formula, space group, case, functional, remark, result
ZnInGaO₄, "R3m, rhombohedral", manganese in an interstitial position, r²SCAN, the guest may have taken a host atom's site; this charge state isn't settled, "distance from the Mn atom to its nearest neighbour, O (charge +5) 1.70 Å"
amorphous oxide of In and Zn in the atomic ratio 1:3, -, "In atom (bonded to 6 O; 3.86 Å from the defect) at an O vacancy holding one H (charge +1; as H on metal; the missing O was bonded to 2 In and 2 Zn; nearest metals Zn at 1.8 Å, Zn at 2.3 Å, In at 2.5 Å, In at 2.6 Å and Zn at 2.8 Å)", r²SCAN, "such values missed their lab check, which had only other elements; a learned potential made the glass", quadrupole coupling C_Q of ¹¹⁵In 81 MHz; field-gradient asymmetry η 0.77
"heavily yttrium-doped ZnO (P63mc, 2.78% of the zinc replaced, 1.2×10²¹ dopant atoms/cm³)", -, "periodic neutral impurities, r2SCAN lattice of the undoped host, spin-orbit coupling neglected", LAK on r²SCAN geometries, not checked against measurements, number of free electrons per dopant 1
gaseous GaBr2⁺, -, "singlet, cation of: gallium dibromide", ωB97X-D3(BJ), -, Ga-Br distance (center to ligand) 2.157 Å; Br-Ga-Br angle 180 degrees
"loss of the cyclic C(CH₂CH₂)CHCHCHCH ligand from adsorbed Ru(cyclo-C(CH₂CH₂)CHCHCHCH) to the Ru(10-11) surface, leaving Ru*", -, -, optB88-vdW//rev-vdW-DF2, the same calculation in rev-vdW-DF2 missed its lab check; DFT didn't follow the whole path, activation barrier from the adsorbed reactant 1.49 eV
TiN, "Fm-3m, cubic", "vacancy-assisted palladium migration, N-site substitutional–vacancy pair, vacancy also on the N site", PBEsol on r²SCAN geometries, the same calculation in r2SCAN missed its lab check, activation energy of diffusion at a fixed vacancy concentration 3.52 eV
"amorphous multicomponent oxide with In, Ga and Zn cations in a mole ratio of 5:1:6", -, "Ga atom (neighbours O at 1.83, 1.83, 1.85 and 1.91 Å; nearest metal Zn at 3.12 Å), pristine, quenched model 1", HSE06 ΔSCF on r²SCAN geometries, not checked against measurements; a learned potential made the glass, core-level Ga 2p binding-energy shift (relative to its element's mean in the defect-free film) -0.13 eV
wurtzite AlN containing 33.3 at.% gadolinium relative to total cations, -, "(0001) growth plane, -1% biaxial strain, one quasi-random Al₃₂Gd₁₆N₄₈ simulation cell, free of domain walls", GGA-PBEsol, not checked against measurements, elastic constant C11 237 GPa; elastic constant C12 128 GPa; elastic constant C13 121 GPa; elastic constant C33 233 GPa; elastic constant C44 58 GPa